{"formula": "C diffusion along the symmetric tilt grain boundary of hcp Ru with boundary plane (10-11) and tilt axis [1-210]", "xc": "RPBE", "remark": "the same calculation in r2SCAN missed its lab check", "segregation energy relative to the most stable site in bulk Ru (negative = favourable) [eV]": -0.38}